[MACE-MPA-0 (machine-learned potential)] Mn4V2GeSi in No. 123, P4/mmm chemical order, 67% hetero-pairs: energy relative to the P4/mmm order with 100% unlike pairs = 76.25 meV/atom